DFT results

r²SCAN gives tetragonal Zn2HgMgSe4 (I-4, tetragonal) a hole mass (harmonic mean over directions) of 0.296 m_e, a shear modulus (Hill average) of 21.51 GPa, a Young's modulus (Hill average) of 57.32 GPa, an elastic constant C11 of 75.45 GPa, an elastic constant C12 of 48.74 GPa and an elastic constant C13 of 48.16 GPa.
WC gives a (10-10) slab of AlK2F6 (thickness t ≈ 10 Å (ordered-cell indices), Cs substitution at the outermost K sites) (remark: doubtful) a work function of 6.4 eV.
HSE predicts that tetragonal Ni3CoFe(1 0 0) (I4mm, tetragonal) (7.4 Å thick layer) has a largest spin moment on one atom of 3.234 μB.
r2SCAN+rVV10 gives a neutral missing Pd atom in cubic Cu4PdU (F-43m, cubic) (24-atom supercell, elemental reference states) (remark: doubtful: it includes the strain energy of another functional's geometry) a formation energy of 2.9 eV.
HSE predicts that a substitutional Ga impurity at the Ir site in A15 IrNb3 (1 in every 8 substituted) has a density of states within about 0.4 eV of the Fermi level of 0.532 states/eV per atom.
r2SCAN+rVV10 predicts that tetragonal Sn2Pb3SeTe4(0 0 1) (I4/mmm, tetragonal) (15.8 Å thick layer) has an electron affinity of 3.6 eV.
GGA-PBEsol gives a neutral missing Ag atom (site 3 of 3) in trigonal Cu4Ag5 (P-3m1, trigonal) (in the copper-rich limit, using a cell of 36 atoms) a formation energy of 1.0 eV.
HSE gives a substitutional Pb impurity at the Na site (site 2 of 2) in orthorhombic LiNa3I4 (Cmmm, orthorhombic) (1 in every 12 substituted) a calculated widest gap near the Fermi level of 3.060 eV, a calculated gap between filled and empty levels of 1.197 eV and a net spin moment of the cell of 1 μB.
vdW-DF-cx gives cubic AlCuPtMn(1 1 0) (F-43m, cubic) (10.6 Å thick layer) a work function of 4.5 eV.
LDA predicts that monoclinic ZnSr2NSb (P21/m, monoclinic) has a calculated widest gap near the Fermi level of 0.461 eV and a calculated gap between filled and empty levels of 0.461 eV.
r²SCAN predicts that a substitutional C impurity at the O site (next to 1 Ge) in hexagonal Bi2Ge3O9 (P63/m, hexagonal) (1 in every 18 substituted) has a calculated widest gap near the Fermi level of 1.941 eV and a calculated gap between filled and empty levels of 1.941 eV.
r²SCAN gives monoclinic Al8Nb3 (C2/m, monoclinic) a volume of 16 Å³ per atom.
LDA gives cubic CoAsS (P213, cubic) a formation energy of -0.7 eV per atom.
GGA-PBEsol gives a substitutional Zn impurity at the Al site (next to 3 Al, 8 Ru and 3 Ti) in monoclinic Al3PtRu4Ti2 (Cm, monoclinic) (1 in every 9 substituted) (remark: doubtful: it relaxed to a cell whose proportions differ from the given one's by over 8%) a substitution energy of 1.7 eV.
HISS gives rhombohedral InYSe2(11-20) (R3m, rhombohedral) (4.0 Å thick layer) an electron affinity of 2.9 eV.
PET-OMat-S (machine-learned potential) predicts that tetragonal RhLaBa2(1 0 0) (P4/nmm, tetragonal) (6.1 Å thick layer) has a surface energy of 0.5 J/m².
GGA-PBEsol gives a neutral O vacancy in K2CrOF5 (C2/c) (36-atom cell) a net spin moment of the cell of 6 μB and a largest spin moment on one atom of 2.267 μB.
v2-sregTM predicts that monoclinic SnMn2S6 (C2/m, monoclinic) has a largest spin moment on one atom of 2.961 μB.
SOGGA gives orthorhombic Rh5RuY6(0 1 0) (Cmmm, orthorhombic) (14.3 Å thick layer) a density of states within about 0.2 eV of the Fermi level of 0.597 states/eV per atom.
r2SCAN+rVV10 gives fluorite-type Ga2Au a density of states within about 0.2 eV of the Fermi level of 0.293 states/eV per atom and a mean Fermi velocity of 11.60 10⁵ m/s.
r²SCAN gives InTeS (P21/c) a shortest distance between two atoms of 2.576 Å.
HSE gives a substitutional Gd impurity at the Ti site in osbornite (TiN) (1 in every 16 substituted) a substitution energy of 2.4 eV.
MACE-MPA-0 (machine-learned potential) gives the neutral As self-interstitial in monoclinic Al2Ga3N2As3 (Cm, monoclinic) (40-atom supercell, elemental reference states) a formation energy of 1.9 eV.
r2SCAN+SOC gives a substitutional Hf impurity at the Ti site in trigonal TiZr5N6 (P-3m1, trigonal) (1 in every 4 substituted) (remark: doubtful: it includes the strain energy of another functional's geometry) a substitution energy of -0.2 eV.